the reaction CH2CH* → C2H2* + H* on Ni(111)
functional: rev-vdW-DF2
remark: this method missed its lab check
reaction barrier measured from the adsorbed reactant: 0.25 eV

decomposition of surface-bound CHCHCHO to surface-bound CHCHCO and hydrogen adatom on Cu(111)
functional: optB88-vdW//rev-vdW-DF2
remark: the same calculation in rev-vdW-DF2 missed its lab check
reaction barrier measured from the adsorbed reactant: 0.99 eV